DFT results

Sc2InY2N5 (space group C2/m) was studied in DFT-PBEsol, where its energy of formation equals -1.48 eV/atom.